DFT results

We ran GGA-PBEsol on TlBiCl4 (Cmmm) and found that its ΔH<sub>f</sub> is -1.00 eV per atom.
We ran GGA-PBE on the (001) surface of MoSi2-type AlAu2 (I4/mmm) (17.5 Å film) and found that its vacuum work function is 4.85 eV.
When Mn at the Si position (Mn<sub>Si</sub>) (site 3 of 3) in Sn<sub>2</sub>Ge<sub>3</sub>Si<sub>3</sub> (P3m1) (1 out of 12) is calculated with HSE (remark: doubtful: the moment doesn't fit the electron count, so bands are partly filled on this k-mesh), the calculated energy of the lowest unoccupied state relative to the highest occupied state is 0.000 eV, the total magnetic moment per cell is 4 μ_B and the largest local magnetic moment (spin contribution) is 3.965 μ_B.
When cubic zinc(II) sulfide is calculated with GGA-PBE, the highest phonon frequency at q = 0 for the cell used in the calculation is 309.1 1/cm.
We ran LAK on In at the Hg position (In<sub>Hg</sub>) (site 1 of 3) in Cd<sub>3</sub>Hg<sub>3</sub>Se<sub>5</sub>Te (P3m1) (11.1% In substitution) and found that its calculated width of the largest electronic gap close to E<sub>F</sub> is 0.273 eV and its calculated energy of the lowest unoccupied state relative to the highest occupied state is 0.000 eV.
When a neutral Sn vacancy in Ba2ZrSnO6 (Fm-3m) (40-atom cell, from the pure elements) is calculated with MACE-MPA-0+D3(BJ) (machine-learned potential), the defect formation energy is 10.86 eV.
When In substituting for Ge (5-fold site) in CaBe2Ge2 (Cmme) (1 in 12) is calculated with GGA-PBEsol, the substitution energy is 1.09 eV.
We ran GGA-PBEsol on MnCoPdNi (Pmm2) and found that its average Fermi velocity is 2.619 10⁵ m/s, its degree of spin polarisation around E<sub>F</sub> is -39.98 % and its largest local magnetic moment (spin contribution) is 3.321 μ_B.
We ran PET-MAD-S 1.6 (machine-learned potential) on a neutral Te vacancy defect (Vac<sub>Te</sub>) (site 3 of 3) in BiSb<sub>3</sub>Se<sub>3</sub>Te<sub>3</sub> (P1) (30-atom simulation cell, with respect to the elemental phases) (remark: doubtful: it includes the strain energy of another functional's geometry) and found that its defect formation energy is 1.40 eV.
We ran GGA-PBEsol on a neutral Ge vacancy defect (Vac<sub>Ge</sub>) in GeSiN<sub>2</sub>O (Cm) (30-atom supercell) (remark: doubtful) and found that its largest local magnetic moment (spin contribution) is 0.405 μ_B.
When HfSnS<sub>4</sub> (P2/m) is calculated with PBE+D3(BJ), the ΔH<sub>f</sub> is -1.05 eV per atom.
When In<sub>2</sub>GaP<sub>2</sub>As (010) (Imm2) (12.3 Å thick layer) is calculated with HSE06@PBE, the calculated VBM–CBM gap is 1.51 eV.